First-principles data

Q: What does r²SCAN give for germanium-doped tetragonal Hf0.5Zr0.5O2 (P42/nmc) with 3.12% of cation sites taken by Ge and 1.56% of O sites empty without charge compensation (stress-free, one quasi-random Zr16Hf15GeO63 cell) (remark: not checked against measurements; the tetragonal cell is distorted, and is tetragonal only on average)?
A: The shortest edge of the pseudocubic cell is 5.083 Å, the middle edge of the pseudocubic cell is 5.088 Å and the longest edge of the pseudocubic cell is 5.212 Å.

Q: What does r²SCAN give for monoclinic (P21/c) ZrO2 with S on 3.12% of the anion sites (stress-free, Zr32O62S2 cell) (remark: not checked against measurements)?
A: The shortest edge of the pseudocubic cell is 5.166 Å, the middle edge of the pseudocubic cell is 5.278 Å and the longest edge of the pseudocubic cell is 5.290 Å.

Task: estimate the PBEsol result for Al-doped tetragonal (P42/nmc) HfO2 with Al on 6.25% of cation sites and compensating vacancies on 1.56% of O sites (clamped to the polar phase's (111) plane at -3% biaxial strain, in its own lowest orientation, one quasi-random Hf30Al2O63 cell) (remark: not checked against measurements; the tetragonal cell is distorted, and is tetragonal only on average).
Answer: shortest edge of the pseudocubic cell 5.043 Å, middle edge of the pseudocubic cell 5.084 Å and longest edge of the pseudocubic cell 5.203 Å

Q: What does r2SCAN+rVV10 give for antipolar orthorhombic (Pbca) Hf0.5Zr0.5O2 with Si on 6.25% of the cation sites (clamped to the polar phase's (111) plane at 0% biaxial strain, in its own lowest orientation, one quasi-random Hf15Zr15Si2O64 cell) (remark: not checked against measurements)?
A: The shortest edge of the pseudocubic cell is 5.018 Å, the middle edge of the pseudocubic cell is 5.059 Å and the longest edge of the pseudocubic cell is 5.218 Å.

Q: What does PBEsol give for La,Mo:HfO2, orthorhombic Pbcn, 6.25% La + 3.12% Mo on cation sites (stress-free, one quasi-random Hf29La2MoO64 cell) (remark: not checked against measurements)?
A: The shortest edge of the pseudocubic cell is 4.980 Å, the middle edge of the pseudocubic cell is 5.183 Å and the longest edge of the pseudocubic cell is 5.653 Å.

Task: estimate the LDA result for polar orthorhombic (Pca21) Hf0.5Zr0.5O2 with Ge on 6.25% of the cation sites (clamped to the polar phase's (001) plane at +2% biaxial strain, in its own lowest orientation, one quasi-random Hf15Zr15Ge2O64 cell) (remark: not checked against measurements).
Answer: shortest edge of the pseudocubic cell 4.916 Å, middle edge of the pseudocubic cell 5.076 Å and longest edge of the pseudocubic cell 5.318 Å

Q: What does r²SCAN give for polar orthorhombic (Pca21) Hf0.5Zr0.5O2 (clamped to the polar phase's (111) plane at +1% biaxial strain, in its own lowest orientation, one quasi-random Hf16Zr16O64 cell) (remark: not checked against measurements)?
A: The shortest edge of the pseudocubic cell is 5.072 Å, the middle edge of the pseudocubic cell is 5.094 Å and the longest edge of the pseudocubic cell is 5.290 Å.

Task: estimate the LDA result for monoclinic HfO2 (P21/c) alloyed with Y and Ta at 6.25% and 6.25% of the metal sites, respectively (stress-free, one quasi-random Hf28Y2Ta2O64 cell) (remark: not checked against measurements).
Answer: shortest edge of the pseudocubic cell 5.058 Å, middle edge of the pseudocubic cell 5.153 Å and longest edge of the pseudocubic cell 5.219 Å

Task: estimate the r²SCAN result for Hf0.5Zr0.5O2, tetragonal, S.G. P42/nmc, cation sites 3.12% Sc and 3.12% P (stress-free, one quasi-random Hf15Zr15ScPO64 cell) (remark: not checked against measurements).
Answer: shortest edge of the pseudocubic cell 5.072 Å, middle edge of the pseudocubic cell 5.073 Å and longest edge of the pseudocubic cell 5.206 Å

Task: estimate the r2SCAN+rVV10 result for cerium-doped tetragonal-phase HfO2 (P42/nmc), doping level 6.25% of cation sites (clamped to the polar phase's (111) plane at +3% biaxial strain, in its own lowest orientation, one quasi-random Hf30Ce2O64 cell) (remark: not checked against measurements; the tetragonal cell is distorted, and is tetragonal only on average).
Answer: shortest edge of the pseudocubic cell 5.101 Å, middle edge of the pseudocubic cell 5.139 Å and longest edge of the pseudocubic cell 5.244 Å

Task: estimate the LDA result for magnesium-doped HfO2 in the polar Pca2_1 phase, Mg on 3.12% of cation sites with compensating V_O on 1.56% of O sites (clamped to the polar phase's (111) plane at -2% biaxial strain, in its own lowest orientation, one quasi-random Hf31MgO63 cell) (remark: not checked against measurements).
Answer: shortest edge of the pseudocubic cell 4.948 Å, middle edge of the pseudocubic cell 4.976 Å and longest edge of the pseudocubic cell 5.131 Å

Q: What does r2SCAN+rVV10 give for Lu-doped tetragonal (P42/nmc) ZrO2 with Lu on 6.25% of cation sites and compensating vacancies on 1.56% of O sites (clamped to the polar phase's (001) plane at -2% biaxial strain, in its own lowest orientation, one quasi-random Zr30Lu2O63 cell) (remark: not checked against measurements)?
A: The shortest edge of the pseudocubic cell is 4.970 Å, the middle edge of the pseudocubic cell is 5.131 Å and the longest edge of the pseudocubic cell is 5.169 Å.

Q: What does r²SCAN give for ZrO2:Y (6.25 cat%) in the monoclinic P21/c phase with compensating V_O on 1.56% of sites (stress-free, one quasi-random Zr30Y2O63 cell)?
A: The shortest edge of the pseudocubic cell is 5.187 Å, the middle edge of the pseudocubic cell is 5.228 Å and the longest edge of the pseudocubic cell is 5.354 Å.

Q: What does PBEsol give for monoclinic Hf0.5Zr0.5O2 (P21/c) alloyed with Y and Ta at 6.25% and 6.25% of the metal sites, respectively (clamped to the polar phase's (001) plane at +2% biaxial strain, in its own lowest orientation, one quasi-random Hf14Zr14Y2Ta2O64 cell) (remark: not checked against measurements)?
A: The shortest edge of the pseudocubic cell is 5.139 Å, the middle edge of the pseudocubic cell is 5.145 Å and the longest edge of the pseudocubic cell is 5.352 Å.

Q: What does LDA give for Sb-doped tetragonal (P42/nmc) ZrO2 with Sb on 12.5% of cation sites and compensating vacancies on 3.12% of O sites (stress-free, one quasi-random Zr28Sb4O62 cell) (remark: not checked against measurements; the tetragonal cell is distorted, and is tetragonal only on average)?
A: The shortest edge of the pseudocubic cell is 5.051 Å, the middle edge of the pseudocubic cell is 5.079 Å and the longest edge of the pseudocubic cell is 5.164 Å.

Task: estimate the PBEsol result for La-substituted HfO2 in the tetragonal P42/nmc structure (6.25% of cation sites, filled layer by layer in adjacent planes normal to the polar phase's c axis) with charge-balancing vacancies on 1.56% of the O sublattice (stress-free, Hf30La2O63 cell) (remark: not checked against measurements; the tetragonal cell is distorted, and is tetragonal only on average).
Answer: shortest edge of the pseudocubic cell 5.095 Å, middle edge of the pseudocubic cell 5.104 Å and longest edge of the pseudocubic cell 5.152 Å

Q: What does r2SCAN+rVV10 give for antipolar orthorhombic (Pbca) Hf0.5Zr0.5O2 with Gd on 6.25% of the cation sites and compensating vacancies on 1.56% of the O sites (clamped to the polar phase's (111) plane at -3% biaxial strain, in its own lowest orientation, one quasi-random Hf15Zr15Gd2O63 cell) (remark: not checked against measurements)?
A: The shortest edge of the pseudocubic cell is 4.978 Å, the middle edge of the pseudocubic cell is 5.040 Å and the longest edge of the pseudocubic cell is 5.202 Å.

Q: What does r²SCAN give for Mg-doped tetragonal (P42/nmc) HfO2 with Mg on 6.25% of cation sites and compensating vacancies on 3.12% of O sites (clamped to the polar phase's (001) plane at 0% biaxial strain, in its own lowest orientation, one quasi-random Hf30Mg2O62 cell) (remark: not checked against measurements; the tetragonal cell is distorted, and is tetragonal only on average)?
A: The shortest edge of the pseudocubic cell is 5.035 Å, the middle edge of the pseudocubic cell is 5.069 Å and the longest edge of the pseudocubic cell is 5.220 Å.

Task: estimate the PBEsol result for monoclinic Hf0.5Zr0.5O2 (P21/c) alloyed with Y and Ta at 3.12% and 3.12% of the metal sites, respectively (stress-free, one quasi-random Hf15Zr15YTaO64 cell) (remark: not checked against measurements).
Answer: shortest edge of the pseudocubic cell 5.117 Å, middle edge of the pseudocubic cell 5.197 Å and longest edge of the pseudocubic cell 5.284 Å

Task: estimate the LDA result for antipolar o-ZrO2 (Pbca) with 12.5% Bi cation substitution compensated by 3.12% vacancies on the O sublattice (stress-free, one quasi-random Zr28Bi4O62 cell) (remark: not checked against measurements).
Answer: shortest edge of the pseudocubic cell 5.040 Å, middle edge of the pseudocubic cell 5.102 Å and longest edge of the pseudocubic cell 5.245 Å

Q: What does LDA give for antipolar o-ZrO2 (Pbca) with 3.12% Ca cation substitution compensated by 1.56% vacancies on the O sublattice (clamped to the polar phase's (001) plane at -1% biaxial strain, in its own lowest orientation, one quasi-random Zr31CaO63 cell) (remark: not checked against measurements)?
A: The shortest edge of the pseudocubic cell is 4.970 Å, the middle edge of the pseudocubic cell is 5.080 Å and the longest edge of the pseudocubic cell is 5.162 Å.

Q: What does r²SCAN give for monoclinic HfO2 (P21/c) alloyed with In and Nb at 6.25% and 6.25% of the metal sites, respectively (stress-free, one quasi-random Hf28In2Nb2O64 cell) (remark: not checked against measurements)?
A: The shortest edge of the pseudocubic cell is 5.110 Å, the middle edge of the pseudocubic cell is 5.178 Å and the longest edge of the pseudocubic cell is 5.295 Å.

Task: estimate the r2SCAN+rVV10 result for antipolar o-HfO2 (Pbca) with 3.12% Ca cation substitution compensated by 1.56% vacancies on the O sublattice (clamped to the polar phase's (001) plane at +1% biaxial strain, in its own lowest orientation, one quasi-random Hf31CaO63 cell) (remark: not checked against measurements).
Answer: shortest edge of the pseudocubic cell 4.968 Å, middle edge of the pseudocubic cell 5.071 Å and longest edge of the pseudocubic cell 5.288 Å

Task: estimate the HSE06 result for tetragonal (P42/nmc) HfO2 with Gd on 6.25% of the cation sites, Ti on 3.12% of the cation sites and compensating vacancies on 1.56% of the O sites (stress-free, one quasi-random Hf29Gd2TiO63 cell) (remark: not checked against measurements; the tetragonal cell is distorted, and is tetragonal only on average).
Answer: shortest edge of the pseudocubic cell 5.089 Å, middle edge of the pseudocubic cell 5.093 Å and longest edge of the pseudocubic cell 5.180 Å

Q: What does r2SCAN+rVV10 give for tetragonal (P42/nmc) Hf0.5Zr0.5O2 with Be on 3.12% of the cation sites and compensating vacancies on 1.56% of the O sites (clamped to the polar phase's (111) plane at 0% biaxial strain, in its own lowest orientation, one quasi-random Zr16Hf15BeO63 cell) (remark: not checked against measurements; the tetragonal cell is distorted, and is tetragonal only on average)?
A: The shortest edge of the pseudocubic cell is 5.070 Å, the middle edge of the pseudocubic cell is 5.092 Å and the longest edge of the pseudocubic cell is 5.154 Å.

Task: estimate the PBEsol result for cerium-doped tetragonal-phase Hf0.5Zr0.5O2 (P42/nmc), doping level 6.25% of cation sites (stress-free, one quasi-random Hf15Zr15Ce2O64 cell).
Answer: shortest edge of the pseudocubic cell 5.077 Å, middle edge of the pseudocubic cell 5.082 Å and longest edge of the pseudocubic cell 5.186 Å

Task: estimate the HSE06 result for Ag-doped tetragonal (P42/nmc) ZrO2 with Ag on 6.25% of cation sites and compensating vacancies on 4.69% of O sites (stress-free, one quasi-random Zr30Ag2O61 cell) (remark: not checked against measurements; the tetragonal cell is distorted, and is tetragonal only on average).
Answer: shortest edge of the pseudocubic cell 5.112 Å, middle edge of the pseudocubic cell 5.115 Å and longest edge of the pseudocubic cell 5.178 Å

Q: What does r2SCAN+rVV10 give for ZrO2:Gd (6.25 cat%) in the monoclinic P21/c phase with compensating V_O on 1.56% of sites (clamped to the polar phase's (111) plane at +1% biaxial strain, in its own lowest orientation, one quasi-random Zr30Gd2O63 cell) (remark: not checked against measurements)?
A: The shortest edge of the pseudocubic cell is 4.995 Å, the middle edge of the pseudocubic cell is 5.125 Å and the longest edge of the pseudocubic cell is 5.330 Å.

Q: What does LDA give for scandium-doped Hf0.5Zr0.5O2 in the polar Pca2_1 phase, Sc on 6.25% of cation sites with compensating V_O on 1.56% of O sites (clamped to the polar phase's (001) plane at +2% biaxial strain, in its own lowest orientation, one quasi-random Hf15Zr15Sc2O63 cell) (remark: not checked against measurements)?
A: The shortest edge of the pseudocubic cell is 4.932 Å, the middle edge of the pseudocubic cell is 5.096 Å and the longest edge of the pseudocubic cell is 5.291 Å.

Q: What does PBEsol give for monoclinic Hf0.5Zr0.5O2 (P21/c) missing 1.56% of its O atoms, with the resulting vacancies uncompensated (clamped to the polar phase's (111) plane at 0% biaxial strain, in its own lowest orientation, one quasi-random Hf16Zr16O63 cell) (remark: not checked against measurements; the monoclinic phase is strongly distorted)?
A: The shortest edge of the pseudocubic cell is 5.068 Å, the middle edge of the pseudocubic cell is 5.177 Å and the longest edge of the pseudocubic cell is 5.387 Å.

Q: What does r²SCAN give for monoclinic P21/c HfO2 doped with 6.25% Ce on the cation sites (stress-free, one quasi-random Hf30Ce2O64 cell)?
A: The shortest edge of the pseudocubic cell is 5.145 Å, the middle edge of the pseudocubic cell is 5.202 Å and the longest edge of the pseudocubic cell is 5.325 Å.

Q: What does r2SCAN+rVV10 give for silicon-doped tetragonal-phase Hf0.5Zr0.5O2 (P42/nmc), doping level 12.5% of cation sites (stress-free, one quasi-random Hf14Zr14Si4O64 cell) (remark: not checked against measurements; the tetragonal cell is distorted, and is tetragonal only on average)?
A: The shortest edge of the pseudocubic cell is 5.003 Å, the middle edge of the pseudocubic cell is 5.053 Å and the longest edge of the pseudocubic cell is 5.228 Å.